HSE06 gives FeCoZn(110) surface [I4mm] (d_slab = 10.1 Å) (remark: doubtful: it includes the strain energy of another functional's geometry) a surface energy of 1.7 J/m^2.
HSE06 gives a neutral In self-interstitial in InGa2AlS6 [C2/c] (40-atom host supercell, chemical potentials taken from the elemental phases) (remark: doubtful: it includes the strain energy of another functional's geometry) a defect formation energy of 2.7 eV.
PET-OMAD-S (machine-learned potential) gives Hf substituting for Ca in CaGe2O5 [P-1] (1 in 4) a substitution energy of 1.3 eV.
r²SCAN gives Sc3IrGa3 [C2/m] a near-Fermi-level density of states (DOS, window half-width ≈ 0.4 eV) of 0.614 states/eV per atom.
LDA predicts that PoGa2Se4 [I4/m] (remark: doubtful: it includes the strain energy of another functional's geometry) has an E_f of -0.4 eV atom⁻¹.
SevenNet-0 (machine-learned potential) predicts that VCo2Ni3 [Cm] has an E_f of -0.1 eV atom⁻¹.
HSE06 gives TiTa2WN4(11-20) surface [P3m1] (d_slab = 5.8 Å) an E_vac − E_F of 4.5 eV.
r²SCAN+D3(BJ)-ATM predicts that CsHO [Cmc21] has a volume of 18 Å³/atom.
mBEEF predicts that N incorporated on the C sublattice (site 1 of 3) in ZrTi5C6 [P-3m1] (1-in-24 replacement) has a near-Fermi-level density of states (DOS, window half-width ≈ 0.4 eV) of 0.142 states/eV per atom.
HSE06 gives S incorporated on the Cl sublattice in Ba3SiCl2 [Immm] (1-in-10 replacement) (remark: doubtful: it includes the strain energy of another functional's geometry) a substitution energy of 0.3 eV.
DD-RSH-CAM gives a neutral Li-on-Si antisite in Li2In2SiS6 [Cc] (44 atoms/cell) (remark: doubtful) a calculated widest DOS gap near the Fermi level E_F of 2.002 eV. When undoped Li2In2SiS6 (Cc) is measured, the band gap is 3.61 eV.
PBEsol predicts that Li3Ta2NbCo3Al3 [Imm2] has a volume of 13 Å³/atom.
r²SCAN+SOC gives ScTa5Nb10C8 [Cm] (distant dopant pair) a near-Fermi-level density of states (DOS, window half-width ≈ 0.4 eV) of 0.430 states/eV per atom.
MS0 predicts that a neutral vacant vanadium site in Hf3VAl2C2 [P3m1] (32 atoms/cell) has a near-Fermi-level density of states (DOS, window half-width ≈ 0.4 eV) of 0.365 states/eV per atom.
vdW-DF2 gives the neutral H interstitial in MgZr2Mo [P4/mmm] (32 atoms/cell) a near-Fermi-level density of states (DOS, window half-width ≈ 0.4 eV) of 0.899 states/eV per atom.
WC gives Y2ScAlO6(010) surface [P21/c] (d_slab = 11.1 Å) a conduction band minimum below the vacuum level of 2.2 eV.
HSE06 predicts that Fe incorporated on the Mo sublattice (site 4 of 4) in ordered MoS1.5Te0.5 [Pmm2] (1-in-8 replacement) (remark: doubtful: the moment doesn't fit the electron count, so bands are partly filled on this k-mesh) has a calculated widest DOS gap near the Fermi level E_F of 0.234 eV, a calculated energy gap between occupied and unoccupied states of 0.000 eV, a net spin magnetic moment per cell of 2.5 μ_B and a largest atomic spin magnetic moment of 3.290 μ_B.
PET-OMat-S (machine-learned potential) gives Be incorporated on the B sublattice in CdB2GeO6 [R-3] (1-in-8 replacement) a substitution energy of 1.9 eV.
r²SCAN predicts that Mn incorporated on the Cu sublattice (site 1 of 2) in ZrCu6Ga6 [Immm] (8.33% Mn doping) has an a of 5.116 angstrom, a cell length b of 8.321 angstrom, a cell parameter along the c axis of 8.573 angstrom, an average distance from the impurity site to the 10 nearest atoms of 2.574 angstrom and a relative change in mean atomic volume of 0.981 %.
PBEsol gives Zn incorporated on the Al sublattice in Ti6Al2N [P-3m1] (1-in-6 replacement) a near-Fermi-level density of states (DOS, window half-width ≈ 0.4 eV) of 0.997 states/eV per atom.
rVV10 predicts that MgHgGePbP4 [I-4] has a volume of 25 Å³/atom.
MS-PBEl gives the (001) surface of Zr2Nb2C3 [C2/m] (5.3 Å film) a calculated band gap E_g of 0.0 eV.
r²SCAN predicts that Al2B3P4As(11-20) surface [R3m] (d_slab = 6.9 Å) has a mean distance to the closest neighbouring atom of 2.058 angstrom, a film thickness measured between the outermost atomic centers of 6.440 angstrom and a shortest interatomic distance d_min of 1.899 angstrom.
AM05 predicts that Sc2Pd2Ga(100) surface [Immm] (d_slab = 8.5 Å) has a calculated band gap E_g of 0.0 eV.
PBEsol gives Cs2PbSbH(010) surface [P21/m] (d_slab = 13.9 Å) a surface energy of 0.3 J/m^2.
PBEsol predicts that a neutral vacant Ge site in Sn2GeSe3 [P3m1] (24-atom host supercell, chemical potentials taken from the elemental phases) (remark: doubtful) has a defect formation energy of 0.5 eV.
HSE06 gives a (100) surface slab of WIr3 (~9 Å thick ({0001} of the parent hexagonal lattice), outermost Ir replaced by Co) (remark: doubtful) an E_vac − E_F of 4.5 eV.
r²SCAN predicts that As substituting for Sn in Cu4ZnSn [F-43m] (1 in 4) (remark: doubtful) has a substitution energy of 0.6 eV.
r²SCAN+SOC predicts that BaPtZn3(010) surface [Cmc21] (d_slab = 6.0 Å) has a near-Fermi-level density of states (DOS, window half-width ≈ 0.2 eV) of 0.546 states/eV per atom.
PET-OMat-S (machine-learned potential) gives Sc4FeCo3 [I4/mmm] a C44 of 45.15 GPa, a Voigt-Reuss-Hill Poisson ratio ν_VRH of 0.300, a longitudinal sound velocity v_l (polycrystalline) of 5.648 km s⁻¹, a transverse wave speed c_T in a polycrystalline solid of 3.021 km s⁻¹ and a θ_D from the mean sound velocity of 406.0 K.
optPBE-vdW gives Pd incorporated on the In sublattice in zinc-blende InN (1-in-16 replacement) a calculated energy gap between occupied and unoccupied states of 0.000 eV.
PET-OMat-S (machine-learned potential) predicts that CoAlGe(100) surface [P4/nmm] (d_slab = 7.8 Å) has a surface energy of 1.3 J/m^2.